First-principles data

## CuZnAsO4 (P31)
r²SCAN+U results
bulk modulus: 25 GPa

## Sr2PbTi4SnO12 (Pmm2)
r2SCAN meta-GGA results
E_form: -3.0 eV per atom

## Sr7LaSi16 (Cmmm)
r²SCAN+rVV10, from the optical spectrum results
Drude plasma frequency: 4.76 eV

## W2Re6B(01-14) slab (P-3m1)
r2SCAN meta-GGA results
electron work function: 5.0 eV

## ZnAl3GeN5 (P21)
r2SCAN meta-GGA results
remark: without LO-TO splitting
highest Γ-point phonon frequency: 866 cm⁻¹

## 2H-AuAlO2 (P63/mmc), temperature: 300, grain: 20
r2SCAN meta-GGA results
κL,c(300 K) from DFT (r2SCAN) + phonon BTE: 35.19 W/(m K)

## RaNbO3 (P63/mmc)
r2SCAN meta-GGA results
density: 6.68 g/cm^3
energy relative to competing phases: 601 meV atom⁻¹
E_coh: 5.70 eV per atom
DOS at EF: 0.40 per eV per atom

## Mo3C2 (R-3c)
r2SCAN meta-GGA results
density: 8.86 g/cm^3
energy relative to competing phases: 75 meV atom⁻¹
E_coh: 6.49 eV per atom
DOS at EF: 0.75 per eV per atom

## Cu5Zn4Al (P4/m)
r2SCAN meta-GGA results
density: 8.04 g/cm^3
energy relative to competing phases: 16 meV atom⁻¹
E_coh: 3.04 eV per atom
DOS at EF: 0.21 per eV per atom

## ordered LiZnIn0.5Ga0.5P2 (P3m1)
HSE06 hybrid DFT results
net magnetization: 0.0 μB/atom

## LiRh2As (Fm-3m)
r2SCAN meta-GGA results
density: 9.41 g/cm^3
energy relative to competing phases: -36 meV atom⁻¹
E_coh: 4.40 eV per atom
DOS at EF: 0.35 per eV per atom

## SrSb4Te6I2 (C2221)
r2SCAN meta-GGA results
calculated Kane parameter Ep for the transition across the lowest direct bandgap: 0.58 eV

## cobalt pyrovanadate (P21/c), temperature: 300
Boltzmann equation in r²SCAN+U results
remark: without scattering by spins
r2SCAN+U direction-averaged lattice thermal conductivity κL at 300 K: 5.71 W/(m K)
lattice thermal conductivity along the least conductive direction at 300 K (BTE, r2SCAN+U): 4.89 W/(m K)
κL,max/κL,min at 300 K from the r²SCAN+U phonon BTE: 1.27

## AgAlSi2AsP3 (P1)
HSE06 hybrid DFT results
calculated lowest direct bandgap: 1.78 eV
calculated SOC-corrected band gap: 1.73 eV

## CaTaN2 (Fd-3m)
Eliashberg theory (on r²SCAN's linear response, with PBEsol's spin-orbit correction) results
intrinsic coherence length ξ0 (r²SCAN, SOC-corrected where applicable): 149 nm
r2SCAN λ⟨ω²⟩ with spin-orbit correction where applied: 974 meV²
logarithmic average phonon frequency ω_log in r2SCAN, including any spin-orbit correction: 28.1 meV

## ordered Tc2Ge0.5Si0.5 (P4/mmm)
DFT (PBEsol) results
bulk modulus: 284 GPa

## Sr4HgSi (Pmc21)
r2SCAN meta-GGA results
remark: the magnetic order is undecided
net magnetization: 0.0 μB/atom

## TiMo2 (P-3m1), spin-orbit: if heavy
anisotropic Eliashberg theory in r²SCAN results
anisotropic Eliashberg Tc with the r2SCAN functional (incl. SOC correction, if any): 2.3 K

## Li4Ti4Ni5Ge5 (I-4)
r²SCAN+rVV10 results
density: 6.13 g/cm^3
E_coh: 4.55 eV per atom

## Ta3Tc (P4/mmm)
r2SCAN meta-GGA results
shear modulus G: 106 GPa
E: 276 GPa

## Na2W2O7 (Ima2)
r2SCAN meta-GGA results
shear modulus G: 52 GPa
E: 132 GPa

## CuVO2 (R-3m), temperature: 300
Boltzmann equation in PET-OMat, on a structure that the potential relaxed and DFT didn't results
coherence fraction κC/κL at 300 K (MLIP, BTE): 1.13 %
MLIP-BTE ratio of four-phonon to total scattering for heat-conducting modes at T = 300 K: 17.5 %
phonon MFP at 50% of cumulative κL at 300 K from the Boltzmann transport equation with an MLIP: 17.0 nm
a-axis lattice thermal conductivity at 300 K (BTE, machine-learned potential): 13.06 W/(m K)
lattice thermal conductivity κb at 300 K from BTE calculations with an ML potential: 13.06 W/(m K)
phonon thermal conductivity along the c axis at 300 K from the BTE with an ML potential: 23.47 W/(m K)

## LiAlGe2Si5As2 (P3m1)
r2SCAN meta-GGA results
shear modulus G: 39 GPa
E: 97 GPa

## KMn2FeO6 (P-31m)
r²SCAN+U results
remark: the magnetic order is undecided
net magnetization: 0.1 μB/atom